Calculated properties

Ag_Al in alpha-Al2O3 in R-3c (charge -1, spin 1/2, about C1 symmetry, nucleus: O with 3 Al at 1.83 to 1.97 Å and 1 Ag at 2.17 Å, 2.17 Å from the atom with the most spin) was studied in PBEsol on HSE06 geometries, where its isotropic hyperfine interaction with the oxygen-17 nucleus equals -52.1 MHz, its axial component of the ¹⁷O hyperfine tensor, (A∥ − A_iso)/2 equals -24.3 MHz, its ¹⁷O NQCC equals 2.25 MHz and its local spin population from Voronoi analysis equals 0.148 electrons.